First-principles data

Compound  Symmetry  Case  Functional  Result  measured
CrWN2  P-6m2  -  DFT-PBEsol  lattice constant a 2.793 Å; lattice constant c 5.396 Å; density 12.02 g/cm³; mean distance to the nearest neighbour 2.090 Å  -
Cs2Mn2O3  P21/c  -  PBE+U  lattice constant a 6.247 Å; lattice constant b 6.660 Å; lattice constant c 7.085 Å; β of the conventional cell 113.7 °  -
ordered W0.25Mo0.75S2  Imm2  biaxially strained by -1.5% in the (010) plane  PBE+D3(BJ)  lattice constant a 3.103 Å; lattice constant b 24.29 Å; lattice constant c 5.374 Å; density 5.971 g/cm³; mean distance to the nearest neighbour 2.391 Å; shortest distance from Mo to its first shell of neighbours 2.389 Å  -
FePdNi2  R3m  -  DFT (r2SCAN)  lattice constant a 2.607 Å; lattice constant c 24.92 Å; density 9.500 g/cm³; mean distance to the nearest neighbour 2.509 Å; shortest distance from Pd to its first shell of neighbours 2.607 Å; longest distance from Pd to its first shell of neighbours 2.653 Å  -
Ti3VO8  Immm  uniaxial [010] strain of -1%  DFT-PBE  lattice constant a 5.913 Å; lattice constant b 6.466 Å; lattice constant c 6.554 Å; density 4.274 g/cm³; mean distance to the nearest neighbour 1.942 Å; shortest distance from O to its first shell of neighbours 1.932 Å  -
AlB2P2As  Imm2  -  DFT-PBEsol  lattice constant a 3.413 Å; lattice constant b 3.436 Å; lattice constant c 15.25 Å; density 3.445 g/cm³; mean distance to the nearest neighbour 2.079 Å; shortest distance from P to its first shell of neighbours 2.019 Å  -
gamma-GaSe  R3m  +3% biaxial strain in the (0001) plane  PBE+D3(BJ)  lattice constant a 3.893 Å; lattice constant c 23.30 Å; density 4.844 g/cm³; mean distance to the nearest neighbour 2.485 Å; shortest distance from Ga to its first shell of neighbours 2.456 Å; longest distance from Ga to its first shell of neighbours 2.515 Å  unstrained GaSe (hexagonal, P63/mmc): density 5.03 g/cm³; unstrained GaSe (rhombohedral, R3m): a = 3.746, c = 23.91 Å (298 K, hexagonal axes)
Hf3Se4Te2  C2/m  at 1.5 GPa  DFT-PBE  lattice constant a 6.584 Å; lattice constant b 11.40 Å; lattice constant c 6.523 Å; density 7.507 g/cm³; mean distance to the nearest neighbour 2.715 Å; mean distance from the Hf site to its 6 nearest neighbours 2.747 Å  -